B substituting for Si at the Σ9 (221)[1-10] symmetric tilt grain boundary in fluorite CoSi2 (substituting on the most compressed Si site, one solute atom per 1.27 nm²) was studied in r²SCAN (remark: not checked against measurements), where its E_seg relative to a substitutional site in bulk CoSi2 (negative if bound) equals -1.06 eV.

P substituting for Co at the coincidence interface of Si-terminated CoSi2(111) with β-Si3N4(0001) (one solute atom per 0.49 nm², matched at 4:1 surface cells, rotated by 0°, Si3N4 strained by -1.2% and -1.2%) was studied in r²SCAN (remark: not checked against measurements; an idealized interface, with no sites tried inside the Si3N4), where its segregation energy at the most stable site, relative to a substitutional site in bulk CoSi2 (negative = favorable segregation) equals -0.77 eV.

Within r²SCAN, Co substituting for Si at the coincidence interface of Si-terminated CoSi2(111) with Ta-terminated WC-type TaN(0001) (substituting on the most open Si site, one antisite atom per 0.86 nm², matched at 7:12 surface cells, rotated by 10.9°, TaN strained by -2.2% and -2.2%) (remark: not checked against measurements; an idealized interface, with no sites tried inside the TaN) is found to have an E_seg relative to a substitutional site in bulk CoSi2 (negative if bound) of 0.49 eV.